Simulation summary

Calculations on As on the O site (As_O) in α-quartz SiO₂ (net spin 1 μB at charge 0 and 0 μB at charge -1) with r²SCAN (remark: a lower state was found; this method missed its lab check) yield a (0/−) level relative to the valence band maximum of 4.28 eV and a (0/−) level's depth below the conduction band minimum of 2.33 eV.
Calculations on the unimolecular decomposition of RuCl₂(CO)(g) to RuCl(CO)(g) and Cl(g) with r²SCAN-D4//ωB97X-D3(BJ) (remark: not checked against measurements; a ground state's spin is unsure) yield a bond strength (BDE, 0 K) of 3.65 eV.
With DD-PBE0, we obtain for interstitial O in a-InGaZnO₄ cooled at a rate of 3 K ps⁻¹ (at a site where it rests at charge 0 as a peroxide ion, with O bonded to Ga at 1.89 Å, In at 2.19 Å, and O bonded to Zn at 1.96 Å, In at 2.25 Å, Ga at 2.33 Å) (remark: a learned potential made the glass; not checked against measurements, and a related check on crystals missed; one site in one model) a (0/2−) level's depth below the conduction band minimum of 1.59 eV and a (0/2−) level relative to the valence band maximum of 1.99 eV.
Measurements on Cu3Al (Fm-3m) find a = 5.84 Å (β1, unstable phase, about 300 C). Calculations on D03 Cu₃Al with r²SCAN (remark: the lattice has imaginary phonons at 295 K in one or more functionals) yield a lattice parameter a of 5.781 Å.
Calculations on the reaction AcOH → C2H3O2* + H* (by C-H scission; AcOH = acetic acid) on bare Mo(110) (1.12 nm² cell, gas at 10 Pa) with transition-state theory on optB88-vdW//r²SCAN+rVV10 (remark: r2SCAN+rVV10 missed its lab check on sticking probabilities; assumes that the H is carried off; the adsorbed molecule has a nearly broken bond; with estimated vibrations) yield a log10(r_net / s⁻¹) per site at 150 °C, competing reactions neglected of 4.4, a log10(r_net / s⁻¹) per site at 250 °C, competing reactions neglected of 4.5, a log10(r_net / s⁻¹) per site at 350 °C, competing reactions neglected of 4.4 and a log10(r_net / s⁻¹) per site at 450 °C, competing reactions neglected of 4.4.
Calculations on Ga₀.₇₅Sc₀.₂₅N (wurtzite), In content 16.7% of cation sites (stress-free, one quasi-random Ga28Sc12In8N48 cell, single domain) with r²SCAN+rVV10 (remark: this method missed its lab check) yield a piezoelectric strain coefficient d33 of 10.1 pm/V, a piezoelectric strain coefficient d31 of -4.2 pm/V, a piezoelectric strain coefficient d15 of -4.2 pm/V and an effective piezoelectric coefficient d33,f of a clamped film along c of 6.07 pm/V.
With B2GP-PLYP-D3(BJ)//ωB97X-D3(BJ), we obtain for SiHBr⁺ formation from gas-phase SiH₂Br (e⁻ + SiH₂Br → SiHBr⁺ + H + 2e⁻) (remark: not checked against measurements) a thermochemical reaction threshold ΔE(0 K) of 11.38 eV.
With HSE06 on r²SCAN+rVV10 geometries, we obtain for AlN (wurtzite), Sc content 27.1% of cation sites ((0001) film at 0% biaxial strain, one quasi-random Al35Sc13N48 cell, uniform polarization reversal through the layered hexagonal structure) a calculated band gap Eg (at the transition state) of 2.77 eV.
Calculations on a surface Rh atom (bonded to 9 Rh, and to Cl and Si of the adsorbate; 0.1 Å above the adsorbate-free surface's top heavy atom) beside intact adsorbed SiCl2 on adsorbate-free Rh(111) (coverage 1.01 per nm²) with RPBE ΔSCF on r²SCAN+rVV10 geometries (remark: its lab check passed, but had no case like this; at best metastable, as a reacted form is lower) yield a binding energy of the Rh 3d5/2 photoemission line (zero at the Fermi level, calibrated using one measured line) of 306.92 eV and a XPS chemical shift of Rh 3d5/2 from the substrate component of -0.30 eV.
With HSE06 ΔSCF, we obtain for an Al atom (bonded to 2 O at 1.76 to 1.86 Å and 2 As at 2.41 to 2.47 Å; 0.3 Å into the amorphous Al2O3 from the interface) in a stack of Al₂O₃/GaAs(001) stack (As-terminated substrate) (remark: atoms' shifts narrowly missed their lab check; one small model of the interface; the frozen core made Al's shifts 12% off in test molecules) an Al 2p core-level shift with respect to the mean binding energy in the a-Al₂O₃ interior of -2.01 eV.
With transition-state theory on PBE0-D3(BJ), we obtain for the gas-phase reaction Zn(iPr)2 + NH3 → Zn(iPr)(NH2) + C3H8 (remark: not checked against measurements; the barrier from the reactants' complex may be much higher) a log10(k′/s⁻¹), with k′ the pseudo-first-order rate constant at 100 Pa co-reactant and 200 °C of -8.7, a log10(k′/s⁻¹), with k′ the pseudo-first-order rate constant at 100 Pa co-reactant and 300 °C of -6.7 and a log10(k′/s⁻¹), with k′ the pseudo-first-order rate constant at 100 Pa co-reactant and 400 °C of -5.3.
Calculations on the (115)[1-10] symmetric tilt grain boundary in C11b WSi2 with GGA-PBEsol (remark: not checked against measurements) yield a grain-boundary energy, γGB of 2.088 J/m².
With r²SCAN, we obtain for substitutional Si on an Ga site with added H near the amorphous HfO₂/amorphous InGa₃Zn₂O₈ interface (3.0 Å into the amorphous InGa3Zn2O8 from interface 1) (remark: one site in one model; this method missed its lab check) an equilibrium O-H bond length, charge state +2 of 0.969 Å, a harmonic O-H stretch wavenumber, charge state +2 of 3706 cm⁻¹, an anharmonic ν(O-H), q = +2 of 3534 cm⁻¹, a harmonic vibrational frequency of the O-D stretch, charge +2 of 2698 cm⁻¹ and an anharmonic O-D stretching frequency, charge state +2 of 2606 cm⁻¹.
Calculations on monoclinic (P21/c) ZrO2 with Ge on 3.12% of the cation sites and uncompensated vacancies on 3.12% of the O sites (stress-free, one quasi-random Zr31GeO62 cell) with r²SCAN+rVV10 (remark: not checked against measurements) yield an arithmetic mean of the Voigt and Reuss bulk moduli of 169 GPa and a Hill shear modulus, GH of 85 GPa.
With PBE0-D3(BJ)//ωB97X-D3(BJ), we obtain for the gas-phase dissociative electron attachment e⁻ + GaMeBr → GaBr⁻ + CH3 (remark: not checked against measurements) a thermochemical reaction threshold ΔE(0 K) of 0.54 eV.
Calculations on an As DB (neighbors: 2 Ga, 1 In) with F added, close to the interface between Al₂O₃ and In₀.₅Ga₀.₅As(110) (0.6 Å into the In0.5Ga0.5As from interface 1, the upper (110) face of In0.5Ga0.5As against Al2O3) with HISS (remark: one site in one model; a lower structure may be missing; the passivant doesn't stay bonded at the defect; the defect moves or rebonds away from this site; the same calculation in HSE06 missed its lab check) yield a thermodynamic charge-state transition energy (0/-2) from the valence band top of In₀.₅Ga₀.₅As of 0.10 eV.
Calculations on PhSH adsorbed on TiN(111), with a full layer of O in the places of the next N (coverage 1.08 per nm², intact) with r²SCAN+rVV10 (remark: an idealized termination) yield a minimum non-bonding separation of adsorbate S from surface Ti of 3.72 Å.
Calculations on layered hexagonal (held flat) Al0.75Sc0.25N with La on 16.7% of the cation sites (clamped to the wurtzite phase's (0001) plane at 0% biaxial strain, one quasi-random Al28Sc12La8N48 cell) with HSE06 on r²SCAN+rVV10 geometries (remark: not checked against measurements) yield a ΔE relative to the wurtzite film of 308.1 meV per formula unit.
With HSE06 on r²SCAN+rVV10 geometries, we obtain for HfO₂, tetragonal, S.G. P42/nmc, 6.25% of cation sites occupied by C (stress-free, one quasi-random Hf30C2O64 cell) (remark: not checked against measurements; the tetragonal cell is distorted, and is tetragonal only on average) a calculated band gap Eg (counting any defect levels) of 5.75 eV.
With r²SCAN-D4//ωB97X-D3(BJ), we obtain for the gas-phase dissociative electron attachment e⁻ + C2F2 → CF⁻ + CF (parent molecule: difluoroacetylene) (remark: not checked against measurements) a thermochemical reaction threshold ΔE(0 K) of 4.19 eV.
Calculations on layered hexagonal phase of Al₀.₆₇Sc₀.₃₃N with an indium cation fraction of 12.5%, constrained to stay flat (stress-free, one quasi-random Al26Sc16In6N48 cell) with HSE06 on r²SCAN+rVV10 geometries (remark: not checked against measurements) yield an energy relative to the wurtzite phase of 111.6 meV per formula unit.
With rev-vdW-DF2, we obtain for SiH₂N(CH₃)₂ surface species on a TaSi₂(101̄2) slab with silicon termination a net charge of the adsorbed species by Bader analysis of -0.43 e, a change in work function due to adsorption of one adsorbate per 1.53 nm² of -0.61 eV and a highest harmonic vibrational frequency of the adsorbate of 3035 cm⁻¹.
With transition-state theory on optB88-vdW//r²SCAN+rVV10, we obtain for (cyclopentadienyl)trimethoxohafnium adsorbed on a full inhibitor layer of acetylacetone (enol) (bound by Hacac + NH2* → C5H7O2* + NH3; 3.4 per nm²) on NH₂/NH-terminated amorphous Si₃N₄ (4.3 NH₂/nm², 4.3 NH/nm²) (1.16 nm² cell) (remark: not checked against measurements; one patch of a glass that a learned potential made; the slab has a lower form; with estimated vibrations) an activation energy for molecular desorption from the Arrhenius equation at 250 °C of 0.99 eV, a log10 k_des (k_des in s⁻¹) for desorption of the intact molecule at 150 °C of 6.5, a log10 k_des (k_des in s⁻¹) for desorption of the intact molecule at 250 °C of 8.8 and a log10 k_des (k_des in s⁻¹) for desorption of the intact molecule at 350 °C of 10.3.
With ωB97M-V/SMD//B3LYP-D4, we obtain for the second intermediate of Ge-O bond breaking in the aqueous etching of GeO₂ by NH₃ (modeled with the Ge(OH)₃-OGe(OH)₃ cluster) (3 further explicit waters, etchant at 1 mol/L, associative path; at this point: adduct) a WBI(Ge–O_leaving) of 0.60, an IAO net charge q(Ge) of the central atom of 1.67 e, an intrinsic atomic orbital (IAO) charge of the departing oxygen of -0.96 e and a new-bond Ge–N Wiberg index of 0.46.